With r2SCAN ΔSCF on r2SCAN+rVV10 geometries, we obtain for a C atom (bonded to 2 H and 2 C) of intact adsorbed Si(nPr)Cl3 on hydroxylated anatase TiO2(001) at a terminal OH coverage of 4.7 nm⁻² (coverage 0.78 per nm²) (remark: its lab check passed, but had no case like this; the real surface's full reconstruction is left out) a core-level C 1s binding energy (from the vacuum level of the adsorbate-free surface, calibrated to one measured line) of 289.90 eV.
With optB88-vdW//rev-vdW-DF2, we obtain for the reaction Pt(acac)2(g) + 3 HCHO(g) → Pt(s) + 3 C2H4(g) + 7 CO(g) + 4 H2(g) (acac: acetylacetonate) (remark: this method missed its lab check, putting depositions too far uphill) an electronic reaction energy of 6.67 eV, a reaction free energy with each gas at 1 bar (200 °C) of -1.57 eV, a reaction free energy with each gas at 1 bar (300 °C) of -3.02 eV and a reaction free energy with each gas at 1 bar (400 °C) of -4.47 eV.
With PBEsol on r2SCAN geometries, we obtain for vacancy-mediated Y diffusion in Cu [Fm-3m] (on Cu's site, paired with a vacancy of Cu) (remark: the same calculation in r2SCAN missed its lab check on differences between solutes) an activation energy of diffusion with equilibrium vacancies of 1.40 eV and an activation energy of diffusion at a fixed vacancy concentration of 0.15 eV.
Calculations on gaseous GaMe3 (name: trimethylgallium (TMGa)) with binary-encounter-Bethe (BEB) theory on G0W0 levels//ωB97X-D3(BJ) (remark: not checked against measurements) yield a total electron-impact ionization cross section at 70 eV of 13.2 Å², a total electron-impact ionization cross section at 100 eV of 12.8 Å², a total electron-impact ionization cross section at 200 eV of 10.2 Å², a total electron-impact ionization cross section at 500 eV of 6.18 Å² and a total electron-impact ionization cross section at 1000 eV of 3.84 Å².
With CCSD(T)//ωB97X-D3(BJ), we obtain for the gas-phase dissociative ionization e⁻ + Si(iBu)F3 → SiF3 + iBu⁺ (rearranged) + 2 e⁻ (remark: not checked against measurements) a thermochemical threshold energy at 0 K of 10.83 eV.
Calculations on a vacancy–W defect pair (V_O–W_Hf) in m-HfO2 (charge -2, spin 1, on the O site with 3 Hf at a mean 2.08 Å, about C1 symmetry, nucleus: Hf with 6 O at 2.07 to 2.40 Å and 1 W at 2.77 Å, 2.77 Å from the atom with the most spin) with r2SCAN on HSE06 geometries (remark: the ground state is unsure) yield a net spin on the atom (in its Voronoi cell) of 0.113 electrons.
Calculations on zinc blende AlN with Ga on 4.17% of the cation sites and La on 4.17% of the cation sites (stress-free, one quasi-random Al44Ga2La2N48 cell) with r2SCAN+rVV10 yield an effective coordination number of N of 3.9 and a mean bond length of N of 1.901 Å.
Calculations on oxygen vacancy, amorphous InGaZnO4, 270 K/ps cooling (mean over 3 sites with 1 In + 2 Ga around the O site, Fermi level at the conduction band minimum, against ½O2) with DFT-HSE06 (remark: a learned potential made the glass; not checked against measurements) yield a formation energy (charge +2) of 2.92 eV.
With r2SCAN molecular dynamics, we obtain for one impact of a neutral 50 eV Ar atom on α-quartz SiO2(0001) with 9.7 geminal silanols per nm², after 6.3 exchanges per nm² of OH for Cl (incident along the normal, on a line that passes 1.52 Å from Cl 0.7 Å above the top and 1.33 Å from O 2.2 Å below the top, slab at 0 K, depths below the host's highest atom, negative above it) (remark: one trajectory, not a mean) a distance from the projectile to its nearest atom (at 27 fs) of 2.08 Å, a distance from the projectile to its nearest atom (at 31.9 fs) of 2.12 Å, a distance from the projectile to its nearest atom (at 41.8 fs) of 1.65 Å, a distance from the projectile to its nearest atom (at 49.9 fs) of 2.10 Å, a distance from the projectile to its nearest atom (at 104.9 fs) of 2.25 Å and a distance from the projectile to its nearest atom (at 278.9 fs) of 2.56 Å.
Calculations on the TiC(100)-supported Pd_3 cluster (bare support) (lowest form found, unreacted with the surface) with r2SCAN+rVV10 (remark: this method missed its lab check) yield a binding energy per atom against isolated adatoms (positive if bound) of 0.31 eV, an energy to detach one atom as an isolated adatom of 0.49 eV and a binding energy per atom against free atoms (positive if bound) of 3.83 eV.
With r2SCAN on HSE06 geometries, we obtain for Al on Ga's site next to Li on Ga's site in β-Ga2O3 [C2/m] (charge 0, spin 1, on the Ga site with 4 O at a mean 1.84 Å and the Ga site with 6 O at a mean 2.00 Å, about C1 symmetry) a net spin on all the Al atoms of -0.01 electrons, a net spin on all the Ga atoms of -0.04 electrons, a net spin on all the Li atoms of -0.01 electrons and a net spin on all the O atoms of 2.06 electrons.
With r2SCAN+rVV10, we obtain for (111)-oriented polar orthorhombic Hf0.5Zr0.5O2 (space group Pca2_1) between short-circuited (0001)-oriented ruthenium electrodes (6 cation planes thick, ordered alloy, hcp Ru strained to fit the film, abrupt single-domain model, polarization counted from cubic fluorite, with In in place of all the outermost cations and 1/2 O removed for each outermost cation at its top interface) (remark: not checked against measurements) a difference between the polarities in the two interfaces' mean electron barrier (polarized up minus down) of 0.05 eV, an energy difference between the polarities (polarized up minus down) of -0.70 J/m² and a voltage on the top electrode that makes both polarities equally stable (to first order) of 1.01 V.
With rev-vdW-DF2, we obtain for dissociation of adsorbed SiH3N(CH3)2 into SiH2N(CH3)2* and H* on Si-terminated CoSi2(111) bearing 3.4 acetylacetonate per nm² (1.49 nm² cell, acac: acetylacetonate) (remark: this method missed its lab check on clean surfaces' barriers; the layer has a lower arrangement that the search missed; the surface itself rearranges; counts from the reactant's rearranged layer; the top may be too high, as its layer is in a higher form than the reactant's) an energy of the transition state relative to the gas-phase reactant of 0.80 eV.
With r2SCAN molecular dynamics, we obtain for the recoil ejection of TiCl from the surface of surface obtained by adding 5.6 Cl atoms per nm² to the bare (100) face of TiN (kick along the outward normal to the group TiCl as a whole, which has 5 Ti-N bonds to the surface and whose Ti lies 2.25 Å below the highest atom, 0.71 nm² cell at 0 K, one trajectory after a recoil of 8.294 eV) a largest displacement in the slab (as the TiCl comes clear) of 0.33 Å.
With binary-encounter-Bethe (BEB) theory on Hartree-Fock orbitals with an ωB97M-V threshold, we obtain for gaseous MoF3Cl2 (name: dichlorotrifluoromolybdenum) (remark: not checked against measurements; its ionization threshold is unsure) a total electron-impact ionization cross section at 12 eV of 0.102 Å², a total electron-impact ionization cross section at 15 eV of 0.608 Å² and a total electron-impact ionization cross section at 20 eV of 2.51 Å².
With r2SCAN+rVV10, we obtain for initially bare InP(110), after adsorbing 1.4 I per nm² (1.47 nm² cell) a mean Bader charge before the modification (surface In bonded to 1 I of the added atoms) of 0.87 e, a mean Bader charge after the modification (surface In bonded to 1 I of the added atoms) of 1.00 e, a mean length of the intact back bonds to P before the modification (surface In bonded to 1 I of the added atoms) of 2.512 Å and a mean length of the intact back bonds to P after the modification (surface In bonded to 1 I of the added atoms) of 2.581 Å.